{"formula": "substitutional La at the Si site in an amorphous SiO2 stack between Ru(0001) electrodes with 1.1 extra O/nm²", "case": "8.6 Å from the electrode's outer plane at interface 1, in the amorphous SiO2, at a site bonded to 4 O, 10.5×10¹³ per cm²", "xc": "HSE06 hybrid DFT", "remark": "one site in one model; includes a false magnetism of the electrode", "charge state at the electrode's Fermi level [e]": -1, "number of Bader electrons that the electrode gains from the defect": -0.57, "length of the La atom's shortest bond, to O [Å]": 2.22, "Bader charge of the La atom [e]": 2.25}
{"formula": "F_O in the TiN(001)/m-HfO2(010)/TiN(001) stack with 7.5 excess O per nm²", "case": "7.4 Å from the electrode's outer plane at interface 1, in the monoclinic HfO2, at a site bonded to 3 Hf, 9.4×10¹³ per cm²", "xc": "LAK", "remark": "one site in one model", "charge state at the electrode's Fermi level [e]": 1, "number of Bader electrons that the electrode gains from the defect": 0.37, "Bader charge of the F atom [e]": -0.82}
{"formula": "O vacancy in a stack of amorphous Ta2O5 sandwiched between TiN(001) electrodes", "case": "7.4 Å from the electrode's outer plane at interface 1, in the amorphous Ta2O5, at a site bonded to 2 Ta, 8.6×10¹³ per cm²", "xc": "r2SCAN meta-GGA", "remark": "one site in one model; the oxide holds a little charge at the Fermi level", "charge state at the electrode's Fermi level [e]": 0.00}
{"formula": "substitutional aluminum on the hafnium site in a monoclinic HfO2(010) capacitor with two Mo(110) electrodes and 5.6 extra oxygen atoms per square nanometer", "case": "10.6 Å from the electrode's outer plane at interface 2, in the monoclinic HfO2, at a site bonded to 7 O, 9.4×10¹³ per cm²", "xc": "HSE06 hybrid DFT", "remark": "one site in one model", "charge state at the electrode's Fermi level [e]": -1, "number of Bader electrons that the electrode gains from the defect": -0.37, "length of the Al atom's shortest bond, to O [Å]": 1.85, "Bader charge of the Al atom [e]": 2.59}
{"formula": "O vacancy in a stack of orthorhombic Hf0.5Zr0.5O2 between W(001) electrodes", "case": "6.5 Å from the electrode's outer plane at interface 2, in the orthorhombic Hf0.5Zr0.5O2, at a site bonded to 2 Hf + 1 Zr, 7.5×10¹³ per cm²", "xc": "r2SCAN meta-GGA", "remark": "one site in one model", "charge state at the electrode's Fermi level [e]": 2, "number of Bader electrons that the electrode gains from the defect": 0.54, "shortest distance across the vacancy, Hf-Zr [Å]": 3.78}
{"formula": "N_O in the TaN(001)–m-HfO2(001)–TaN(001) capacitor stack", "case": "8.9 Å from the electrode's outer plane at interface 1, in the monoclinic HfO2, at a site bonded to 3 Hf, 7.5×10¹³ per cm²", "xc": "LAK", "remark": "one site in one model", "charge state at the electrode's Fermi level [e]": -1, "number of Bader electrons that the electrode gains from the defect": -0.34, "Bader charge of the N atom [e]": -1.73}
{"formula": "an O vacancy in a stack of monoclinic ZrO2(010) between TiN(001) electrodes with 5.5 more O per nm²", "case": "9.3 Å from the electrode's outer plane at interface 1, in the monoclinic ZrO2, at a site bonded to 3 Zr, 9.2×10¹³ per cm²", "xc": "HSE06 hybrid DFT", "remark": "one site in one model; another charge is nearly as low", "charge state at the electrode's Fermi level [e]": 1, "number of Bader electrons that the electrode gains from the defect": 0.39, "shortest distance across the vacancy, Zr-Zr [Å]": 3.47}
{"formula": "O vacancy in a stack of amorphous Al2O3 sandwiched between TiN(001) electrodes", "case": "5.3 Å from the electrode's outer plane at interface 2, in the amorphous Al2O3, at a site bonded to 3 Al, 8.6×10¹³ per cm²", "xc": "LAK", "remark": "one site in one model", "charge state at the electrode's Fermi level [e]": 0.00}